Calculated properties

Task: estimate the rev-vdW-DF2 result for SiH2Cl2(a) → SiH2Cl(a) + Cl(a) on Si-terminated t-WSi2(112) predosed to a coverage of 12.9 O atoms/nm² (supercell area of 1.24 nm²) (remark: this method missed its lab check on clean surfaces' barriers; the barrier may be too high, as the path starts above the reactants' lowest state; the surface itself rearranges; the layer rearranges into a higher form than its reference, and a lower one may exist; may include a further rebuilding of the surface).
Answer: saddle-point energy with respect to the gaseous reactant 2.09 eV